Calculated properties

[transition-state theory on rev-vdW-DF2//r2SCAN+rVV10] bare Mo(110), reaction [C4H9O3P]H* + MoO2Cl2 → [C4H9O3P]MoO2Cl* + HCl at a full inhibitor layer of butylphosphonic acid (bound by BuPO3H2 → PC4H10O3* + ½ H2; 5.9 per nm²), less one molecule per cell,, 1.54 nm² cell, gas at 10 Pa (remark: not checked against measurements; from a constrained structure, not a true saddle; the adsorbed precursor is ionized, so this holds only at about one per cell; the reference layer relaxed to a lower form; with estimated vibrations): log10(net TOF / s⁻¹) at 250 °C, without competing reactions = -15.7, log10(net TOF / s⁻¹) at 400 °C, without competing reactions = -12.5, log10(net TOF / s⁻¹) at 550 °C, without competing reactions = -10.4
[ωB97M-V//ωB97X-D3(BJ)] electron-induced loss of a singly charged chlorine cation from gas-phase SnH3Cl leaving neutral SnH3 and 2 free electrons (remark: not checked against measurements): 0 K thermochemical threshold energy = 16.94 eV
[HSE] C [Fd-3m], Zn interstitial defect (Zn_i), charge -1, 1 unpaired electron (remark: from a small supercell, whose images affect the defect strongly): distance between Zn and its 4th closest C neighbour = 1.78 angstrom, spring constant along the line from zinc to the 4th closest carbon atom = 23.2 eV/Å², distance between Zn and its 5th closest C neighbour = 1.89 angstrom, spring constant along the line from zinc to the 5th closest carbon atom = 12.2 eV/Å²
[r2SCAN with HSE06 band edges + a polaron self-interaction correction] YAl3N4 [Cm], substitutional Ti impurity at the Y site (Ti_Y), an ordered alloy (remark: such peaks were too low in GaN; this method missed its lab check on levels): emission peak energy for radiative hole capture in charge state 0 = 2.32 eV
[TASK] tungsten on the gallium site with added hydrogen near the interface of a-Al2O3 on a-InGa3Zn2O8, 0.6 Å into the amorphous InGa3Zn2O8 from interface 1 (remark: one site in one model; shallow levels aren't counted; the passivant doesn't stay bonded at the defect; includes a wider rearrangement of the stack): lowest-formation-energy charge state across the whole amorphous InGa3Zn2O8 band gap = 4 e
[RPBE//r2SCAN+rVV10] F-covered bixbyite In2O3(111) with 3.4 F atoms per nm², reaction In* + F* + HCOOH(g) → In(HCOO)* + HF(g) at a top In atom (originally bonded to 3 O and 3 F), 1.78 nm² cell (remark: not checked against measurements; a state may be metastable): reaction energy for uptake of the ligand = 0.48 eV
[r²SCAN] amorphous In-Zn oxide (In:Zn = 1:5), O atom (bonded to 4 Zn; 2.59 Å from the defect) at interstitial H (charge -1; as a hydroxyl; nearest metals Zn at 2.4 Å, Zn at 2.4 Å, Zn at 2.6 Å, Zn at 2.8 Å and Zn at 2.9 Å) (remark: not checked against measurements; a learned potential made the glass; it may ionize in a larger cell; metals trap two of the electrons, and in HSE06 such forms are almost never as stable as charge +1; includes a lasting rearrangement of the glass; without the cell's charged background, about 0.2 eV higher per unit of positive charge; with the core hole its sign may differ): initial-state ΔBE(O 1s) vs. the O mean in the defect-free film = 0.32 eV, defect-induced initial-state shift in the O 1s binding energy of the same atom = 0.09 eV
[HSE06 ΔSCF on r2SCAN+rVV10 geometries] OH-terminated amorphous HfO2 (6.7 OH nm⁻²), C atom (in C4H10Al; bonded to 2 H, C and Al; one of 2 alike) of the adsorbed product of the step O-H* + AlEt3 → O-AlEt2* + C2H6, coverage 0.84 per nm² (remark: its lab check passed, but had no case like this; one small patch, and a learned potential made the glass; the product may have lower forms): C 1s core-level binding energy (CLBE, from the surface's pre-adsorption vacuum level, aligned to one measured peak) = 287.61 eV
[r2SCAN+rVV10] 180° polarization domain wall on the (100) plane of orthorhombic ZrO2 (space group No. 29, Pca2_1), with the tetragonal pattern reversed and the polar layers in register: average length of the bonds formed by Zr within a ferroelectric domain = 2.160 angstrom, mean bond distance around Zr atoms at the domain wall = 2.169 angstrom, mean bond length lav of Zr at the top of the barrier to domain-wall motion = 2.188 angstrom
[r²SCAN] one excess Na atom in organosilicate low-k dielectric (SiCOH) with 1/4 of bridges as CH2, mean over cells' lowest sites (remark: not checked against measurements; the glass is a bond-switching model; charge or spin leaves the guest in some cells): ε(+/0) − Ev = 4.77 eV
[r2SCAN+rVV10//rev-vdW-DF2] WBr4 surface species on an WSi2(112) slab (tetragonal, Si-terminated) (remark: the same calculation in rev-vdW-DF2 missed its lab check on binding energies; the surface itself rearranges): ΔG of adsorption at 200 °C and a pressure of 10 Pa, harmonic adsorbate model = -1.62 eV, ΔG of adsorption at 300 °C and a pressure of 10 Pa, harmonic adsorbate model = -1.33 eV, ΔG of adsorption at 400 °C and a pressure of 10 Pa, harmonic adsorbate model = -1.04 eV
[transition-state theory on optB88-vdW//r2SCAN+rVV10] bare C54-TiSi2(001), MoO2Cl2 adsorbed on a full inhibitor layer of butanethiol (bound by BuSH → C4H9S* + H*; 5.1 per nm²), less one molecule per cell,, 1.57 nm² cell, gas at 10 Pa (remark: not checked against measurements; the slab has a lower form; with estimated vibrations): base-10 logarithm of the equilibrium fractional coverage of the intact adsorbate at 400 °C, without reactions = -0.3
[PBEsol on rescaled r2SCAN geometries (VASP)] Si [Fd-3m], interstitial Na at the (111) extrinsic stacking fault, charge +1 (remark: not checked against measurements): segregation energy at the most favorable site in or next to the fault (negative if bound) = -0.696 eV
[ωB97M-V//ωB97X-D3(BJ)] gaseous SeMe(CF3), name: methyl(trifluoromethyl)selenium: cation energy change on optimisation from the neutral molecule's geometry = -0.19 eV
[B2GP-PLYP-D3(BJ)//ωB97X-D3(BJ)] gas-phase dissociative ionization e⁻ + AlMe3(OH2) → AlMe3 + H2O⁺ + 2 e⁻ (remark: not checked against measurements): 0 K thermochemical threshold energy = 13.12 eV
[r2SCAN+rVV10] monolayer MoS2 with 11.5 S per nm² replaced by F, 1.40 nm² cell: slab VBM vs. vacuum = -5.28 eV, LUMO level of the slab relative to vacuum = -4.22 eV